Computed values

CuAu-ordered Ga0.5Al0.5N (space group No. 115), +1.5% biaxial strain in the (110) plane; DFT (PBEsol); static dielectric constant ε0 9.5
Ba3Sn2TiO9 (space group No. 123); r2SCAN meta-GGA; me* 0.27 m0
HfZr2TiO8 (space group No. 21), +2% biaxial strain in the (001) plane; DFT (PBEsol); cell volume per atom 13.6 Å3/atom
In2GaN2As (space group No. 44); PET-MAD-S 1.6 (machine-learned potential); ΔHf -0.20 eV per atom
ordered Mg0.5Zn0.5O (space group No. 115), +2.4% biaxial strain in the (001) plane; GLLB-SC; harmonic mean of the directional hole effective masses 1.074 m0
w-BN (space group P63mc), at 2 GPa; DFT (PBE); static dielectric constant ε0 6.8; vs measured: BN (phase not stated) at ambient pressure: static permittivity 4 (ceramic, 298 to 373 K, at 10 MHz)
HfZr2VN4 (space group No. 99), +2% biaxial strain in the (001) plane, other dimensions held; DFT (PBE); mean nearest-neighbour distance 2.184 Å; smallest first-neighbour distance of zirconium 2.155 Å; longest Zr–neighbour distance in the first coordination sphere 2.384 Å
wurtzite-stannite CZSiS, -2.4% biaxial strain in the (001) plane; DFT (PBEsol); calculated Eg^dir 1.468 eV; vs measured: unstrained Cu2ZnSiS4 (wurtz-stannite, Pmn21): smallest direct gap 3.32 eV (300 K)
perovskite RbMnF3 (space group Pm-3m), +2.4% biaxial strain in the (001) plane; DFT-LDA; calculated VBM–CBM gap 2.42 eV
LiLaIn6 (space group No. 123), +2% uniaxial strain along [110]; RPBE; density of states N(E) averaged over approximately EF ± 0.2 eV 0.476 states/eV per atom
Sn2GePb7 (space group No. 44); r2SCAN meta-GGA; cell volume per atom 38.5 Å3/atom
Si3GeN4SeO (space group No. 1), +0.75% biaxial strain in the (100) plane; revTPSS (remark: doubtful); harmonic mean of the directional hole effective masses 1.851 m0